Simulation summary

r²SCAN+rVV10 run on Rb2PaI2Br4 (I4/mmm) finished: sizes of spin moments (with spin-orbit coupling, Pa) = 0.89 μB
DFT (r2SCAN) run on CuLa₂O₆Pt (C2/m, monoclinic) finished: sizes of spin moments (with spin-orbit coupling, Cu) = 0.61 μB